{"formula": "Fe2Co4CGe2", "sg": "I4/mmm", "case": "(101) surface, 16.5 Å film", "xc": "PBEsol", "net magnetic moment [μB per atom]": 0.20}
{"formula": "AuCu5Zn2", "sg": "Pbam", "case": "neutral Zn vacancy, 32-atom supercell, referenced to the pure elements", "xc": "BLYP", "remark": "doubtful: it includes the strain energy of another functional's geometry", "formation energy [eV]": 0.62}
{"formula": "LaZrNi8B2", "sg": "P6/mmm", "case": "neutral B vacancy, 36-atom supercell, referenced to the pure elements", "xc": "rMS-RPBEl", "remark": "doubtful: it includes the strain energy of another functional's geometry", "formation energy [eV]": 1.11}
{"formula": "PdRuF6", "sg": "R-3", "xc": "optB88-vdW", "remark": "doubtful: it includes the strain energy of another functional's geometry", "formation energy [eV per atom]": -1.69}
{"formula": "TaW2Mo", "sg": "Immm", "case": "(010) surface, 8.9 Å film", "xc": "r2SCAN", "surface energy [J/m²]": 3.26}
{"formula": "Hf2SSe3", "sg": "P2_1/m", "case": "nanosheet, 2-layer-thick film", "xc": "LDA", "hole mass (harmonic mean over directions) [m_e]": 0.180}
{"formula": "WIr2Pd", "sg": "P-6m2", "case": "Au replacing Pd, +0.75% equibiaxial strain parallel to (0001), Au doping level 25%", "xc": "r2SCAN", "density of states within about 0.4 eV of the Fermi level [states/eV per atom]": 0.560}
{"formula": "Nb2VCN2", "sg": "Pm", "case": "P replacing C (site 1 of 2), 1 in every 4 substituted", "xc": "r2SCAN", "lattice constant a [Å]": 5.928, "lattice constant b [Å]": 2.838, "lattice constant c [Å]": 7.775, "mean distance from the doped site to its 6 nearest neighbours [Å]": 2.324, "change in volume per atom [%]": 3.651}
{"formula": "Nb2Fe", "sg": "I4/mcm", "case": "Co replacing Fe, 1 in every 8 substituted", "xc": "LDA", "remark": "doubtful: it includes the strain energy of another functional's geometry", "substitution energy [eV]": -0.22}
{"formula": "RuCo5Ni4", "sg": "Pm", "xc": "vdW-DF2", "density of states within about 0.4 eV of the Fermi level [states/eV per atom]": 1.106, "spin polarisation near the Fermi level [%]": -38.78, "largest spin moment on one atom [μB]": 1.727}
{"formula": "TaNiCu", "sg": "P-6m2", "case": "(11-20) surface, 10.3 Å film", "xc": "HSE06", "remark": "doubtful: it includes the strain energy of another functional's geometry", "surface energy [J/m²]": 2.45}
{"formula": "Ta3Al2C", "sg": "P4_132", "case": "(001)-oriented surface, 5.3 Å thin film", "xc": "PBEsol", "work function [eV]": 4.00}
{"formula": "alpha-sodium monouranate", "xc": "LDA+SOC", "theoretical band gap [eV]": 1.62}
{"formula": "Pt4Ni4Ga", "case": "(100) film, about 8 Å thick (on the ordered crystal's own axes), with Fe for the outermost Ni", "xc": "PBEsol", "mean distance to the nearest neighbour [Å]": 2.488, "height between the outermost atoms [Å]": 6.672, "distance from a replaced site to the nearest atom of the rest of the film [Å]": 2.446}
{"formula": "Y2AgCu4Ga3", "sg": "P-4m2", "case": "neutral Ga vacancy (5-fold site), calculated in a cell of 30 atoms", "xc": "HSE06", "density of states within about 0.4 eV of the Fermi level [states/eV per atom]": 0.431}
{"formula": "L12 scandium trialuminide", "case": "neutral Sc vacancy, calculated in a cell of 32 atoms", "xc": "WC", "density of states within about 0.4 eV of the Fermi level [states/eV per atom]": 0.353}
{"formula": "L12 trinickel silicide", "case": "Cu replacing Ni, 1 in every 24 substituted", "xc": "PBEsol", "substitution energy [eV]": 0.43}
{"formula": "V3Ag2", "sg": "I4/mmm", "case": "(110)-oriented surface, 8.5 Å thin film", "xc": "HISS", "theoretical band gap [eV]": 0.00}
{"formula": "MgRuCoGe", "sg": "F-43m", "case": "(110)-oriented surface, 6.3 Å thin film", "xc": "PBEsol+SOC", "remark": "doubtful: it includes the strain energy of another functional's geometry", "surface energy [J/m²]": 1.77}
{"formula": "Ca2RhIn3", "sg": "R-3m", "case": "neutral Ca-on-Rh antisite defect, 24-atom supercell, referenced to the pure elements", "xc": "r2SCAN+SOC", "remark": "doubtful: the cell, or its vacuum, may be too small for this result", "formation energy [eV]": 0.82}
{"formula": "6H-BaRuO3", "sg": "P63/mmc", "xc": "optB86b-vdW", "density of states within about 0.4 eV of the Fermi level [states/eV per atom]": 0.671}
{"formula": "CaPtPdAl2", "sg": "P4/nmm", "case": "neutral native Ca interstitial, calculated in a cell of 30 atoms", "xc": "SOGGA", "density of states within about 0.4 eV of the Fermi level [states/eV per atom]": 0.451}
{"formula": "MoAl5", "sg": "R-3c", "case": "Ga substituting for Al (next to 9 Al and 3 Mo), 1 in 40", "xc": "OFR2", "density of states within about 0.4 eV of the Fermi level [states/eV per atom]": 0.259}
{"formula": "Hf2Mn3Fe", "sg": "R-3m", "xc": "PBEsol", "spin polarisation near the Fermi level [%]": 11.71, "largest spin moment on one atom [μB]": 1.511}